Calculated properties

## TiN(100) (clean surface), reaction [C5H9O2]* + Mo(CO)6 → [C5H9O2]Mo(CO)5* + CO at a full inhibitor layer of pivalic acid (bound by tBuCOOH → C5H9O2* + ½ H2; 3.9 per nm²), A = 1.78 nm², P = 10 Pa
transition-state theory on optB88-vdW//r2SCAN+rVV10 results
remark: not checked against measurements; from a constrained structure, not a true saddle; the reference layer relaxed to a lower form; with estimated vibrations
lg of the reactive collision probability at the surface at 250 °C: -55.9

## amorphous Al₂O₃ with 7.2 OH/nm², reaction O-H* + SiCl4 → O-SiCl3* + HCl, A = 1.11 nm², P = 10 Pa
transition-state theory on HSE06-D3(BJ)//r2SCAN+rVV10 results
remark: r2SCAN+rVV10 missed its lab check on sticking probabilities; a lower path may exist; an adduct forms first, over the path's highest saddle; one patch of a glass that a learned potential made; other bonds change too; the slab has a lower form
lg of the reactive collision probability at the surface at 250 °C: -0.3

## amine-functionalized monoclinic HfO₂(001) bearing 3.8 bridging NH₂ and 3.8 bridging OH groups per square nanometer, reaction O-H* + HfCl4 → O-HfCl3* + HCl at a full inhibitor layer of butanethiol (bound by BuSH + NH2* → C4H9S* + NH3; 3.8 per nm²), less one molecule per cell,, A = 1.06 nm², P = 10 Pa
transition-state theory on HSE06-D3(BJ)//r2SCAN+rVV10 results
remark: not checked against measurements; no saddle was found; the products lie above the transition state; the slab has a lower form; with estimated vibrations
lg of the reactive collision probability at the surface at 250 °C: 0.0

## amorphous MoO3 with 4.1 OH per nm² (a model of molybdenum's native oxide), reaction O-H* + MoO2Cl2 → O-MoO2Cl* + HCl at a full inhibitor layer of pyridine (bound by pyridine → C5H4N* + H*; 2.0 per nm²), less one molecule per cell,, 1.46 nm² cell, gas at 10 Pa
transition-state theory on optB88-vdW//r2SCAN+rVV10 results
remark: not checked against measurements; a lower path may exist; from a constrained structure, not a true saddle; one patch of a glass that a learned potential made; the constraint may raise the top; with estimated vibrations
lg of the reactive collision probability at the surface at 400 °C: -4.4

## bare Ru(0001), reaction [C2H3O2]* + Ru(PhEt)(Et-chd) → [C2H3O2]Ru(PhEt)* + Et-chd (Ru(PhEt)(Et-chd) = (1-ethyl-1,4-cyclohexadiene)(ethylbenzene)ruthenium) at a full inhibitor layer of acetic acid (bound by AcOH → C2H3O2* + ½ H2; 7.6 per nm²), less one molecule per cell,, 1.57 nm² cell, gas at 10 Pa
transition-state theory on rev-vdW-DF2//r2SCAN+rVV10 results
remark: not checked against measurements; from a constrained structure, not a true saddle; with estimated vibrations
lg of the reactive collision probability at the surface at 250 °C: -25.3

## clean NiSi(010) (Pnma setting, b the shortest axis), reaction Hf(NMe2)4 → C8H23HfN4* + H* (by C-H scission; Hf(NMe2)4 = tetrakis(dimethylamido)hafnium) at a full inhibitor layer of butanethiol (bound by BuSH → C4H9S* + H*; 4.4 per nm²), A = 1.13 nm², P = 10 Pa
transition-state theory on optB88-vdW//r2SCAN+rVV10 results
remark: not checked against measurements; the slab has a lower form; with estimated vibrations
lg of the reactive collision probability at the surface at 250 °C: -27.8

## bare WC(0001) with W termination, reaction MoO2Cl2 → MoO2Cl* + Cl* at a full inhibitor layer of (dimethylamino)trimethylsilane (bound by SiMe3(NMe2) → SiC4H12N* + CH3*; 1.1 per nm²), A = 0.88 nm², P = 10 Pa
transition-state theory on rev-vdW-DF2//r2SCAN+rVV10 results
remark: not checked against measurements; an upper limit; with estimated vibrations
lg of the reactive collision probability at the surface at 400 °C: 0.0

## amorphous TiO₂ with 4.1 OH/nm², reaction O-H* + HfCl4 → O-HfCl3* + HCl at a full inhibitor layer of trimethoxy(propyl)silane (bound by Si(nPr)(OMe)3 + H* → SiC5H13O2* + CH4O; 2.0 per nm²), A = 1.46 nm², P = 10 Pa
transition-state theory on r2SCAN+rVV10 results
remark: not checked against measurements; from a constrained structure, not a true saddle; one patch of a glass that a learned potential made; the rate leaves out the wait in a deeper state, so may be far too fast; the top may be a constrained point on the way into the layer; with estimated vibrations
lg of the reactive collision probability at the surface at 250 °C: -0.1

## bare molybdenum(110), reaction MoO2Cl2 → MoO2Cl* + Cl* at a full inhibitor layer of phenylphosphonic acid (bound by PhPO3H2 → PC6H6O3* + ½ H2; 2.0 per nm²), less one molecule per cell,, A = 1.54 nm², P = 10 Pa
transition-state theory on optB88-vdW//r2SCAN+rVV10 results
remark: not checked against measurements; an upper limit; with estimated vibrations
lg of the reactive collision probability at the surface at 400 °C: 0.0

## bare tungsten(110), reaction Mo(C6H6)2 → C12H11Mo* + H* (by C-H scission) at a full inhibitor layer of butanethiol (bound by BuSH → C4H9S* + ½ H2; 6.1 per nm²), A = 1.48 nm², P = 10 Pa
transition-state theory on rev-vdW-DF2//r2SCAN+rVV10 results
remark: not checked against measurements; a structure isn't fully relaxed; from a constrained structure, not a true saddle; the inhibitors move aside, over an unknown barrier; with estimated vibrations
lg of the reactive collision probability at the surface at 250 °C: -64.0

## bare copper(100), reaction Ru(EtCp)2 → C14H17Ru* + H* (by C-H scission; Ru(EtCp)2 = bis(ethylcyclopentadienyl)ruthenium) at a full inhibitor layer of butanethiol (bound by BuSH → C4H9S* + ½ H2; 5.9 per nm²), less one molecule per cell,, A = 1.01 nm², P = 10 Pa
transition-state theory on r2SCAN+rVV10 results
remark: not checked against measurements; a higher saddle may lie on the way; the reference layer relaxed to a lower form; with estimated vibrations
lg of the reactive collision probability at the surface at 250 °C: -22.3

## hydroxylated α-cristobalite SiO₂(101) (4.9 single silanols/nm²), reaction O-H* + MoCl5 → O-MoCl4* + HCl, A = 1.63 nm², P = 10 Pa
transition-state theory on optB88-vdW//r2SCAN+rVV10 results
remark: r2SCAN+rVV10 missed its lab check on sticking probabilities; a lower path may exist; a proton moves first, over the path's highest saddle
lg of the reactive collision probability at the surface at 250 °C: -1.6

## a-Si₃N₄ with 4.3 NH₂/nm² and 4.3 NH/nm², reaction [C5H7O2]* + Ru(PhEt)(Et-chd) → [C5H7O2]Ru(PhEt)* + Et-chd (Ru(PhEt)(Et-chd) = (1-ethyl-1,4-cyclohexadiene)(ethylbenzene)ruthenium) at a full inhibitor layer of acetylacetone (enol) (bound by Hacac + NH2* → C5H7O2* + NH3; 3.4 per nm²), A = 1.16 nm², P = 10 Pa
transition-state theory on HSE06-D3(BJ)//r2SCAN+rVV10 results
remark: not checked against measurements; from a constrained structure, not a true saddle; its edge-sharing tetrahedra may be unusually reactive; one patch of a glass that a learned potential made; the products lie above the transition state; the slab has a lower form; with estimated vibrations
lg of the reactive collision probability at the surface at 250 °C: -21.4

## Si(100)-(2×1) with one Si–NH₂ and one Si–H per dimer and all Si–NH₂ sites along the same edge of the row, reaction N-H* + MoCl5 → N-MoCl4* + HCl, A = 1.18 nm², P = 10 Pa
transition-state theory on r2SCAN+rVV10 results
remark: this method missed its lab check on sticking probabilities; a higher saddle may lie on the way; the saddle covers only part of the step; the saddle may be that of another motion
lg of the reactive collision probability at the surface at 250 °C: 0.0

## disordered RuO2 layer on Ru(0001), with 3.8 OH per nm² (a model of ruthenium's native oxide), reaction C6H6N* + H2O → aniline + OH* at a full inhibitor layer of aniline (bound by aniline + OH* → C6H6N* + H2O; 3.8 per nm²), 1.57 nm² cell, gas at 10 Pa
transition-state theory on r2SCAN+rVV10 results
remark: this method missed its lab check on layers' densities and losses; a higher saddle may lie on the way; one patch of a glass that a learned potential made
lg of the reactive collision probability at the surface at 250 °C: -5.7

## bare platinum(111), reaction [C4H9O3P]H* + Hf(NMe2)4 → [C4H9O3P]Hf(NMe2)3* + HNMe2 (Hf(NMe2)4 = tetrakis(dimethylamido)hafnium) at a full inhibitor layer of butylphosphonic acid (bound by BuPO3H2 → PC4H10O3* + ½ H2; 4.8 per nm²), A = 1.67 nm², P = 10 Pa
transition-state theory on rev-vdW-DF2//r2SCAN+rVV10 results
remark: not checked against measurements; an upper limit; with estimated vibrations
lg of the reactive collision probability at the surface at 250 °C: 0.0